First-principles data

Calculations on an isolated pair of neutral N and Re atoms (lowest electronic state found, spin-unrestricted) with scalar-relativistic r²SCAN yield a net number of unpaired spins (0.5 Å apart) of 0.00, a net number of unpaired spins (0.6 Å apart) of 0.00, a net number of unpaired spins (0.7 Å apart) of 0.00, a net number of unpaired spins (0.8 Å apart) of 0.00, a net number of unpaired spins (0.9 Å apart) of 2 and a net number of unpaired spins (1 Å apart) of 2.
With r²SCAN+rVV10, we obtain for adsorbed HF on 4H-SiC(0001):OH with every surface Si site bearing one OH (associative (non-dissociative) adsorption at 1.02 nm⁻²) (remark: an idealized termination) a deformation energy of the surface of 0.22 eV, a deformation energy of the adsorbate of 0.07 eV, an interaction energy of the deformed adsorbate and surface of -0.82 eV, a nonlocal dispersion term of the adsorption energy of -0.08 eV, a zero-point energy change on adsorption of 0.08 eV and a highest harmonic wavenumber of the adsorbate of 3030 cm-1.
Calculations on PtF6 + AlCl3 → PtClF5 + AlCl2F (gas-phase ligand exchange) with ωB97M-V//ωB97X-D3(BJ) (remark: not checked against measurements; the saddle lies below the separated products; strong spin-orbit coupling is left out) yield an activation enthalpy at 298 K (from separated reactants, triplet path) of -144.8 kJ/mol.
With r²SCAN on PBEsol geometries, we obtain for randomly placed P atoms on Si sites in MoSi2 (I4/mmm) (12.2 per 100 lattice sites, or 18% of the Si sites) a density of states at the Fermi level of 0.24 states/(eV atom).
With r²SCAN-D4/SMD//B3LYP-D4, we obtain for the process Cl2 + Si(OH)3(SiH3) → SiCl(OH)3 + SiH3Cl in the aqueous phase (1 M undissociated species in pure water, implicit solvent only) (remark: checked against only a few measurements) a Gibbs energy of reaction at 25 °C of -388.1 kJ/mol.
Calculations on an isolated slab with 5 metal-atom layers built from bulk P21/c ZrO2 in the (111) orientation (surface peroxide formed by adding 1 O to each face of the 49 Å² cell) with r²SCAN+rVV10 (remark: the same calculation in HSE06 missed its lab check; the k-mesh can miss a band edge) yield an ionisation energy (from the bulk band edge, mean of both faces) of 7.45 eV.
Calculations on interstitial O in amorphous In-Ga-Zn oxide (In:Ga:Zn = 1:3:2) (at a site where it rests at charge 0 as a peroxide ion, with O bonded to Ga at 1.96 Å, Zn at 2.13 Å, and O bonded to Ga at 1.94 Å, Ga at 2.19 Å) with HSE06 (relaxed in HSE06) (remark: a learned potential made the glass; not checked against measurements, and a related check on crystals missed; the RPA puts such levels lower in energy; one site in one model) yield a transition level below conduction band (0/-2) of 1.07 eV.
Calculations on an O atom (bonded to 1 Ga and 2 Zn; 3.00 Å from the defect) at an O vacancy (charge 0; the missing O was bonded to 2 Ga and 1 Zn; nearest metals Ga at 1.5 Å, Ga at 1.6 Å, Zn at 2.0 Å, Zn at 2.7 Å and Zn at 3.6 Å) in non-crystalline Ga-Zn oxide of metal composition Ga:Zn = 1:2 with LAK on r²SCAN geometries (remark: such values missed their lab check; a learned potential made the glass) yield a quadrupole coupling C_Q of ¹⁷O of 4.77 MHz.
With r²SCAN-D4//ωB97X-D3(BJ), we obtain for the gas-phase dipolar dissociation e⁻ + ScCl3(CO) → ScCl3⁻ + CO⁺ + e⁻ (remark: not checked against measurements) a thermochemical threshold energy at 0 K of 12.71 eV.
Calculations on SiH3 adsorbed on the Mo(110) surface precovered with 7.1 × 10^14 F atoms/cm² (surface cell area 1.12 nm²) with rev-vdW-DF2 (remark: this method missed its lab check on clean surfaces; the layer rearranges into a higher form than its reference, and a lower one may exist; an adsorbed state may be short-lived) yield a formation energy (against SiH4(g) and H2(g)) of -1.59 eV and a change in adsorption energy from the clean surface (positive if weaker) of 0.52 eV.
Calculations on SiH2Cl(ads) → SiHCl(ads) + H(ads) on TiSi(210) (Si termination, b < c < a setting) with r²SCAN+rVV10//rev-vdW-DF2 (remark: not checked against measurements) yield a reaction energy (each species adsorbed separately) of 0.10 eV.
With HSE06, we obtain for interstitial H near the interface of SiO2 on Si0.75Ge0.25(001) strained to Si (amorphous SiO2 layer, 2.0 Å away from interface 2, bonded to 1 oxygen when the charge is +1 and to 1 hydrogen when it is -1) (remark: one site in one model; a metastable level; the defect moves or rebonds away from this site; this method missed its lab check) a transition level above valence band of Si0.75Ge0.25 (+1/0) of 0.63 eV, a transition level below conduction band of Si0.75Ge0.25 (+1/0) of 0.28 eV, a transition level above valence band of amorphous SiO2 (+1/0) of 4.90 eV and a transition level below conduction band of amorphous SiO2 (+1/0) of 2.57 eV.
With rev-vdW-DF2, we obtain for solid W(C5H5)(CO)3H (molecular crystal, space group P21/c, 4 formula units per primitive cell) a density of 2.635 g/cm³, a lattice constant along the unique axis of 10.940 Å and a lowest optical phonon wavenumber at Γ of 22 cm-1.
Calculations on silicon(IV) oxide (P3_121) (α-quartz phase, strained along the (11-20) normal, zero transverse strain) with r2SCAN yield a stiffness of the softest long-wavelength acoustic wave (at 30% tensile strain) of 32.6 GPa.
Calculations on an In atom (bonded to 6 O; 3.75 Å from the defect) at interstitial H (charge +1; as a hydroxyl; nearest metals Ga at 2.4 Å, Zn at 2.8 Å, In at 2.8 Å, In at 3.4 Å and In at 3.5 Å) in a-InGaZnO (In:Ga:Zn = 2:3:1) with r2SCAN (remark: not checked against measurements; a learned potential made the glass; without the cell's charged background, about 0.2 eV higher per unit of positive charge; with the core hole its sign may differ) yield an initial-state In 1s binding-energy shift (relative to its element's mean in the defect-free film) of 0.41 eV and an initial-state In 1s binding-energy shift (relative to the same atom without the defect) of 0.06 eV.
Calculations on an O atom (bonded to 2 Ga and 1 Zn; 2.85 Å from the defect) at an O vacancy holding one H (charge -1; as H on metal; the missing O was bonded to 2 In and 1 Ga; nearest metals In at 1.9 Å, In at 2.1 Å, Ga at 2.9 Å, In at 3.1 Å and Ga at 3.2 Å) in a-InGaZnO (In:Ga:Zn = 4:2:3) with r2SCAN (remark: such values missed their lab check; a learned potential made the glass; it may ionize in a larger cell; metals trap two of the electrons, and in HSE06 such forms are almost never as stable as charge +1; includes a lasting rearrangement of the glass) yield a quadrupole coupling C_Q of ¹⁷O of 5.36 MHz and a field-gradient asymmetry η of 0.37.
Calculations on an isolated slab with 5 metal-atom layers built from bulk P21/c HfO2 in the (111) orientation (surface peroxide formed by adding 4 O to each face of the 49 Å² cell) with r²SCAN+rVV10 (remark: not checked against measurements) yield a mean bond length of peroxide O bound to 2 cations (at the surface) of 2.18 Å, a mean Bader charge of peroxide O bound to 2 cations (at the surface) of -0.66 e, a mean bond length of peroxide O bound to 3 cations (at the surface) of 2.20 Å and a mean Bader charge of peroxide O bound to 3 cations (at the surface) of -0.78 e.
Calculations on polar o-ZrO2 with 6.25% of the cations replaced by Y and 1.56% of the O sites left vacant as compensation ((001) film, +3% biaxial strain, one Zr30Y2O63 SQS) with r²SCAN+rVV10 yield an effective coordination number of Y of 6.3, a mean bond length of Y of 2.286 Å, an effective coordination number of Zr of 6.3, a mean bond length of Zr of 2.152 Å, an effective coordination number of O of 3.2 and a mean bond length of O of 2.159 Å.
Calculations on a shorted metal-ferroelectric-metal structure of Pca2_1 HfO2(001) with B-terminated TiB2(0001) as top and bottom electrodes (8 cation planes thick, AlB2-type TiB2 strained to fit the film, abrupt single-domain model, polarization counted from cubic fluorite, at the interface that the polarization points away from) with r²SCAN+rVV10 (remark: not checked against measurements) yield a distance from the film's outermost cations to the electrode's first plane of 2.62 Å, a buckling of the electrode's first plane of 0.41 Å, a Bader charge of the nearer half of the electrode of 4.19 e/nm², a mean Bader charge of the film's outermost O of -1.47 e and a greatest height of the film's O beyond its outermost cations of 1.39 Å.
Calculations on gaseous PtBr2 (name: platinum dibromide) with ωB97M-V without VV10//ωB97X-D3(BJ) (remark: not checked against measurements) yield a mean static electronic polarizability of 13.5 Å³.
With r²SCAN+rVV10, we obtain for lutetium-doped wurtzite AlN (33.3% of cation sites) ((0001) film biaxially strained by +3%, one Al32Lu16N48 SQS, P reversal in 48 f.u., lowest path found, path unconstrained) a volume per cation site (at the transition state) of 25.02 Å³, a c/a ratio (at the transition state) of 1.456 and a calculated band gap (at the transition state) of 2.9 eV.
With PBE0-D3(BJ), we obtain for gaseous Ga(thd) (thd: 2,2,6,6-tetramethyl-3,5-heptanedionato) a dipole moment of 2.86 D, a HOMO energy of -6.45 eV, a calculated HOMO-LUMO gap of 5.06 eV, a zero-point energy of 740.2 kJ/mol, a standard entropy at 298 K of 532 J/(mol K) and a harmonic wavenumber of the strongest infrared band of 1573 cm-1.
Calculations on an In atom (bonded to 5 O at 2.07 to 2.37 Å) in amorphous InGaZnO4 of low density (4.75 g/cm³) (defect-free, quenched sample 5) with HSE06 on r²SCAN geometries (remark: such values missed their lab check, which had only other elements; a learned potential made the glass) yield a quadrupole coupling C_Q of ¹¹⁵In of 268 MHz.
With r2SCAN, we obtain for a complex of a substitutional O impurity at the P site and P on the In site in ZB indium monophosphide (lowest-energy structure taken separately for each charge) (remark: one charge would lose its carrier to a band) a transition level above valence band (+3/+1) of -0.16 eV, a pressure coefficient of the transition level's height above the valence band (+3/+1) of -91 meV/GPa and a pressure coefficient of the transition level's depth below the conduction band (+3/+1) of 176 meV/GPa.
Calculations on an In atom (bonded to 6 O; 3.65 Å from the defect) at interstitial H (charge -1; as a hydroxyl; nearest metals In at 2.6 Å, In at 2.6 Å, In at 2.7 Å, Ga at 2.8 Å and In at 2.8 Å) in a-InGaZnO (In:Ga:Zn = 2:2:1) with r2SCAN (remark: not checked against measurements; a learned potential made the glass; it may ionize in a larger cell; metals trap two of the electrons, and in HSE06 such forms are almost never as stable as charge +1; without the cell's charged background, about 0.2 eV higher per unit of positive charge; with the core hole its sign may differ) yield an initial-state In 1s binding-energy shift (relative to its element's mean in the defect-free film) of 0.10 eV and an initial-state In 1s binding-energy shift (relative to the same atom without the defect) of -0.04 eV.
With rev-vdW-DF2//r²SCAN+rVV10, we obtain for HfCl4 adsorbed on a full inhibitor layer of N,N-dimethylaniline (bound by PhNMe2 → C8H10N* + ½ H2; 1.9 per nm²) on clean Ru(0001) (1.57 nm² supercell) (remark: not checked against measurements) a molecular adsorption energy (negative if bound) of -0.51 eV.
Calculations on TiBr4 adsorbed on monolayer MoS2 (freestanding) (associative (non-dissociative) adsorption at 0.72 nm⁻²) with r²SCAN+rVV10 yield a net Bader charge on the adsorbate of 0.01 e and a vacuum level shift on adsorption of -0.03 eV.
Calculations on the gas-phase dissociative electron attachment e⁻ + Ti(NH2)(NMe2) → Ti(NMe2) + NH2⁻ with B2GP-PLYP-D3(BJ)//ωB97X-D3(BJ) (remark: not checked against measurements; a structure keeps a stray imaginary mode; a ground state's spin is unsure) yield a thermochemical threshold energy at 0 K of 3.46 eV.
Calculations on the gas-phase dissociative electron attachment e⁻ + CF3CF=CHF → CF3CFCF + H⁻ (parent molecule: (Z)-1,2,3,3,3-pentafluoropropene) with ωB97M-V//ωB97X-D3(BJ) (remark: not checked against measurements) yield a thermochemical threshold energy at 0 K of 4.22 eV.
With LAK on r²SCAN geometries, we obtain for an O atom (bonded to 3 In and 2 Zn at 2.07 to 2.57 Å) in non-crystalline In-Zn oxide of metal composition In:Zn = 1:3 (sample 1, generated by quenching, no defect introduced) (remark: such values missed their lab check; a learned potential made the glass; the sign means little, as η is near 1) a quadrupole coupling C_Q of ¹⁷O of -1.66 MHz.
Calculations on a hydroxyl's O at interstitial H (charge +1) in a-InGaZnO (In:Ga:Zn = 2:1:2) with LAK with a full core hole on r²SCAN geometries (remark: such values missed their lab check; a learned potential made the glass; some sites aren't minima in HSE06; some sites include a lasting rearrangement of the glass) yield a shift of the onset of the O K-edge absorption (relative to the same atom without the defect, mean over 14 sites) of 1.80 eV, a shift of the onset of the O K-edge absorption (relative to the same atom without the defect, lowest of 14 sites) of 1.26 eV, a shift of the onset of the O K-edge absorption (relative to the same atom without the defect, highest of 14 sites) of 2.65 eV, a scatter (1σ) of the shift of the onset of the O K-edge absorption (over 14 sites) of 0.44 eV, a shift of the onset of the O K-edge absorption (relative to the same atom without the defect, mean over the 3 sites where it's bonded to 2 In and 1 Zn) of 1.94 eV and a shift of the onset of the O K-edge absorption (relative to the same atom without the defect, mean over the 3 sites where it's bonded to 1 In and 1 Zn) of 1.51 eV.
With r2SCAN, we obtain for an O atom (bonded to 3 Ga; to 1 In and 2 Ga without the defect; 2.67 Å from the defect) at an O vacancy holding one H (charge -1; as H on metal; the missing O was bonded to 3 Ga; nearest metals Ga at 1.8 Å, Ga at 1.9 Å, Ga at 2.2 Å, Ga at 3.3 Å and Ga at 3.9 Å) in non-crystalline In-Ga oxide of metal composition In:Ga = 1:5 (remark: such values missed their lab check; a learned potential made the glass; metals trap two of the electrons, and in HSE06 such forms are almost never as stable as charge +1) a quadrupole coupling C_Q of ¹⁷O of 5.45 MHz and a field-gradient asymmetry η of 0.11.